crystal; system; method; remark; result
L12 ZrIr3; -; PBEsol + Boltzmann transport with electron-phonon scattering; the same calculation in r2SCAN missed its lab check; "phonon-limited resistivity at 295 K 9.81 μΩ cm; electron mean free path at 295 K, as ρλ over the phonon-limited resistivity 7.98 nm"
a-In–Ga–Zn–O with cation ratio In:Ga:Zn = 3:1:2; O atom (neighbours Zn at 1.96 Å (which has 4 O), Zn at 2.05 Å (4 O), In at 2.11 Å (5 O), In at 2.31 Å (6 O)), pristine, quenched model 1, 1 eV broadening, energies calibrated against the measured ZnO peak; LAK with a full core hole on r²SCAN geometries; "not checked against measurements; a learned potential made the glass"; "peak cross-section of the O K-edge absorption (1st of 4 peaks) 0.91 Mb; peak cross-section of the O K-edge absorption (2nd of 4 peaks) 0.69 Mb; peak cross-section of the O K-edge absorption (3rd of 4 peaks) 0.61 Mb; peak cross-section of the O K-edge absorption (4th of 4 peaks) 0.40 Mb"